Computed values

Calculations on Ir2HfB2 [#139] with r2SCAN+rVV10 yield a cell volume per atom of 12 A^3/atom. Calculations on CsInH4 [F-43m] with r2SCAN+D3(BJ) yield a cell volume per atom of 22 A^3/atom.